Calculated properties

a perovskite superlattice with BaTiO3 and CaTiO3 layered parallel to the (111) plane (2 and 2 cation planes in turn, stress-free, space group R3, pseudocubic axes a ≤ b ≤ c, single domain at 0 K and fixed strain) was studied in GGA-PBEsol (remark: the same calculation in r2SCAN+rVV10 missed its lab check; the cell is polar, so this may be a frozen ferroelectric's response), where its out-of-plane dielectric constant between fields of ±1 MV/cm equals 46.9, its field-induced polarisation at E = 1 MV/cm out of plane, stiffer polarity equals 3.66 μC/cm², its dielectric energy density at 1 MV/cm normal to the layers, stiffer field direction equals 1.76 J/cm³, its induced P at 1 MV/cm across the layers, softer sense equals 4.48 μC/cm² and its energy density stored by a 1 MV/cm field perpendicular to the layers, in the softer (more polarizable) sense equals 2.33 J/cm³. Within GGA-PBEsol, anatase TiO2 with 1 Sc for Ti and 1 interstitial Li in 16 formula units (lowest arrangement found, stress-free, space group Pmm2, the ideal anatase cell's axes a ≤ b, single domain at 0 K and fixed strain) (remark: the same calculation in r2SCAN+rVV10 missed its lab check) is found to have a dielectric constant along a between fields of ±1 MV/cm of 80.2, an induced polarization along the a axis at E = 1 MV/cm of 7.02 μC/cm² and an energy-storage density W at E = 1 MV/cm (E ∥ a) of 3.13 J/cm³. Within DFT-LDA, the 8-formula-unit perovskite SrZrO3 cell containing 1 Sc and 1 Ta in place of Zr atoms (most stable ordering found, relaxed to zero stress, space group P-1, pc axes ordered a ≤ b ≤ c, single domain at 0 K, clamped lattice) (remark: not checked against measurements) is found to have a dielectric constant along c between fields of ±1 MV/cm of 33.1, a P_c(E_c = 1 MV/cm) − P_c(0) for a field along c of 2.84 μC/cm² and a W_st (1 MV/cm, E ∥ c) of 1.42 J/cm³. Within DFT-LDA, perovskite BaZrO3 with 2 Y substituting for Ba and 1 Ba vacancy per 8 formula units (lowest-total-energy arrangement found, relaxed lattice and positions, Pmm2, c ≥ b ≥ a pseudocubic, uniform single domain at 0 K, cell held fixed) (remark: not checked against measurements) is found to have a dielectric constant along c between fields of ±1 MV/cm of 31.4, a P_c(E_c = 1 MV/cm) − P_c(0) for a field along c of 2.69 μC/cm² and a W_st (1 MV/cm, E ∥ c) of 1.35 J/cm³.